Simulation summary

LDA predicts that marcasite-type RuN<sub>2</sub> has a density of states within about 0.2 eV of the Fermi energy of 0.384 states/eV per atom.
HSEsol gives GaCa<sub>3</sub>O (space group Pm-3m, cubic) (ε<sub>biax</sub> = +1.6% in the (001) plane, all other strains zero) a calculated band gap E<sub>g</sub> of 0.00 eV.
LDA predicts that NbRuIrCo (space group Pmmm) (at 6 GPa) (remark: without LO-TO splitting) has a highest optical phonon frequency at Γ of 234 cm-1.
PBEsol gives HfY<sub>2</sub>N<sub>3</sub> (space group I4/mmm, tetragonal) a C33 of 430.0 GPa, a C44 of 137.2 GPa, an isotropically averaged Drude plasma energy of 5.419 eV, an ω<sub>p</sub> (basal plane) of 5.525 eV, a Drude ħω_p (c-axis component) of 5.199 eV and a ρ<sub>0λ</sub> averaged over transport directions of 15.16 10⁻¹⁶ Ω m².